Within harmonic transition-state theory on rev-vdW-DF2, the surface reaction NiCl₂* → NiCl* + Cl* on the Ni-terminated δ-Ni₂Si(100) surface (axes b < a < c) (remark: this method missed its lab check on barriers) is found to have a log10 of the rate constant of the forward reaction in s⁻¹ at 200 °C of 10.5, a log10 of the rate constant of the forward reaction in s⁻¹ at 300 °C of 10.9, a log10 of the rate constant of the forward reaction in s⁻¹ at 400 °C of 11.1, a common logarithm of the rate constant of the back reaction in s⁻¹ per site, at 300 °C and unit coverages of 9.4 and a log10 of the reaction probability per gas-surface collision at 300 °C of 0.0.
Within harmonic transition-state theory on rev-vdW-DF2, CHCHO* → CHCO* + H* on Mo(111) (remark: this method missed its lab check on barriers) is found to have a log10 of the rate constant of the forward reaction in s⁻¹ at 200 °C of 9.4, a log10 of the rate constant of the forward reaction in s⁻¹ at 300 °C of 10.0, a log10 of the rate constant of the forward reaction in s⁻¹ at 400 °C of 10.4 and a common logarithm of the rate constant of the back reaction in s⁻¹ per site, at 300 °C and unit coverages of 4.5.
CH₃CH₂NHCH₃* → CH₃CHNHCH₃* + H* on Rh(111) was studied in harmonic transition-state theory on r2SCAN+rVV10//rev-vdW-DF2 (remark: the same calculation in rev-vdW-DF2 missed its lab check on barriers; the slab's lower magnetic state isn't used), where its log10 of the rate constant of the forward reaction in s⁻¹ at 200 °C equals 7.4, its log10 of the rate constant of the forward reaction in s⁻¹ at 300 °C equals 8.3, its log10 of the rate constant of the forward reaction in s⁻¹ at 400 °C equals 9.0, its common logarithm of the rate constant of the back reaction in s⁻¹ per site, at 300 °C and unit coverages equals 5.1 and its log10 of the reaction probability per gas-surface collision at 300 °C equals 0.0.
Within harmonic transition-state theory on RPBE//rev-vdW-DF2, the surface dissociation step CH₃CHCH* + * → CH₃CCH* + H* on Al/Rh-terminated RhAl(110) is found to have a log10 of the rate constant of the forward reaction in s⁻¹ at 200 °C of 6.4, a log10 of the rate constant of the forward reaction in s⁻¹ at 300 °C of 7.6, a log10 of the rate constant of the forward reaction in s⁻¹ at 400 °C of 8.4 and a common logarithm of the rate constant of the back reaction in s⁻¹ per site, at 300 °C and unit coverages of 3.8.
Within harmonic transition-state theory on r2SCAN+rVV10//rev-vdW-DF2, the reaction C2H5* + O* → CH3CH* + OH* on Ir(111) (remark: the same calculation in rev-vdW-DF2 missed its lab check on barriers) is found to have a log10 of the forward rate coefficient in s⁻¹ per surface site at 200 °C, for unit coverages of the reactants of 0.7, a log10 of the forward rate coefficient in s⁻¹ per surface site at 300 °C, for unit coverages of the reactants of 2.8, a log10 of the forward rate coefficient in s⁻¹ per surface site at 400 °C, for unit coverages of the reactants of 4.3 and a common logarithm of the rate constant of the back reaction in s⁻¹ per site, at 300 °C and unit coverages of 3.2.
the reaction WOBr3* → WOBr2* + Br* on W(110) was studied in harmonic transition-state theory on rev-vdW-DF2 (remark: this method missed its lab check on barriers; a bond is so stretched that an adsorbate may be little more than its pieces; the barrier may be too low, as DFT didn't follow the whole path; the path may not begin at the reactant's pose; DFT didn't follow the whole path), where its log10 of the rate constant of the forward reaction in s⁻¹ at 200 °C equals 11.1, its log10 of the rate constant of the forward reaction in s⁻¹ at 300 °C equals 11.4 and its log10 of the rate constant of the forward reaction in s⁻¹ at 400 °C equals 11.5.
P2* dissociation into 2 P* on the Si-terminated PtSi(011) surface (lattice parameters b < a < c) was studied in harmonic transition-state theory on optB88-vdW//rev-vdW-DF2 (remark: the same calculation in rev-vdW-DF2 missed its lab check on barriers), where its log10 of the rate constant of the forward reaction in s⁻¹ at 200 °C equals 5.2, its log10 of the rate constant of the forward reaction in s⁻¹ at 300 °C equals 6.6, its log10 of the rate constant of the forward reaction in s⁻¹ at 400 °C equals 7.6 and its common logarithm of the rate constant of the back reaction in s⁻¹ per site, at 300 °C and unit coverages equals 11.8.
Within harmonic transition-state theory on optB88-vdW//rev-vdW-DF2, the transfer of one hydrogen atom from CH₃CH₂OH* to the surface, leaving CH₃CH₂O*, on Ru(0001) initially covered with 1.9 Cp rings/nm² (simulation cell of 1.59 nm² in the surface plane) (remark: the same calculation in rev-vdW-DF2 missed its lab check on clean surfaces' barriers) is found to have a log10 of the rate constant of the forward reaction in s⁻¹ at 200 °C of 9.0, a log10 of the rate constant of the forward reaction in s⁻¹ at 300 °C of 9.7, a log10 of the rate constant of the forward reaction in s⁻¹ at 400 °C of 10.2 and a common logarithm of the rate constant of the back reaction in s⁻¹ per site, at 300 °C and unit coverages of 3.3.
the surface reaction cyclo[C(CH₂CH₃)(SiI₃)CHCHCHCH](ads) → cyclo[C(CH₂CH₃)(SiI₂)CHCHCHCH](ads) + I(ads) on IrSi(011) (Si termination, b < a < c setting) was studied in harmonic transition-state theory on r2SCAN+rVV10//rev-vdW-DF2 (remark: the same calculation in rev-vdW-DF2 missed its lab check on barriers), where its log10 of the rate constant of the forward reaction in s⁻¹ at 200 °C equals 0.3, its log10 of the rate constant of the forward reaction in s⁻¹ at 300 °C equals 2.7, its log10 of the rate constant of the forward reaction in s⁻¹ at 400 °C equals 4.4, its common logarithm of the rate constant of the back reaction in s⁻¹ per site, at 300 °C and unit coverages equals -19.2 and its log10 of the reaction probability per gas-surface collision at 300 °C equals 0.0.
*CH₃CH(CH₃)NCHCNC(CH₂)CH₃ + *O → *CH₃CH(CH₃)NCHCNC(CH₂)CH₂ + *OH on Ni(111) was studied in harmonic transition-state theory on rev-vdW-DF2 (remark: this method missed its lab check on barriers; the barrier may be too low, as DFT didn't follow the whole path), where its log10 of the forward rate coefficient in s⁻¹ per surface site at 200 °C, for unit coverages of the reactants equals 0.9, its log10 of the forward rate coefficient in s⁻¹ per surface site at 300 °C, for unit coverages of the reactants equals 2.9, its log10 of the forward rate coefficient in s⁻¹ per surface site at 400 °C, for unit coverages of the reactants equals 4.4 and its common logarithm of the rate constant of the back reaction in s⁻¹ per site, at 300 °C and unit coverages equals 3.8.
Within harmonic transition-state theory on rev-vdW-DF2, Ti(CH₃)Cl₃* + H* → TiCl₃* + CH₄* on the Si-terminated C49-TiSi₂(021) surface (lattice parameters a < c < b) (remark: this method missed its lab check on barriers; a lower minimum lies just before the saddle; DFT didn't follow the whole path) is found to have a log10 of the forward rate coefficient in s⁻¹ per surface site at 200 °C, for unit coverages of the reactants of 9.1, a log10 of the forward rate coefficient in s⁻¹ per surface site at 300 °C, for unit coverages of the reactants of 9.5 and a log10 of the forward rate coefficient in s⁻¹ per surface site at 400 °C, for unit coverages of the reactants of 9.7.
the surface dissociation step CH₃N(CH₃)CH₂CH₂NCH₃* + * → CH₃N(CH₃)CH₂CHNCH₃* + H* on Ni/Si-terminated NiSi(111) was studied in harmonic transition-state theory on rev-vdW-DF2 (remark: this method missed its lab check on barriers), where its log10 of the rate constant of the forward reaction in s⁻¹ at 200 °C equals 1.9, its log10 of the rate constant of the forward reaction in s⁻¹ at 300 °C equals 3.9, its log10 of the rate constant of the forward reaction in s⁻¹ at 400 °C equals 5.2 and its common logarithm of the rate constant of the back reaction in s⁻¹ per site, at 300 °C and unit coverages equals -0.6.